According to PET-OMat-S (machine-learned potential), Ba₂ScO₃F in P4/nmm (-0.8% uniaxial strain parallel to [001]) has a lowest zone-center optical phonon frequency (negative if imaginary) of 43.25 cm⁻¹. According to rVV10, AsBi4P in Cm has a cell volume per atom of 32.3 Å³ per atom. At the HSE06 level, K₂AuAs in Cmcm shows a calculated VBM–CBM gap of 1.54 eV. According to rVV10, NaVOCl₄ in C2 (remark: without LO-TO splitting) has a highest phonon wavenumber at q = 0 (without LO–TO splitting) of 884 cm⁻¹.